First-principles data

PbSi5C6 (space group Cm), Ga_Si (site 3 of 5), 1 in 10 by PBEsol => cell length a 16.76 Å, unit cell dimension b 3.171 Å, unit-cell parameter c 5.561 Å, mean dopant–neighbour distance over the 4 closest atoms 2.032 Å, volumetric strain based on volume per atom 1.252 %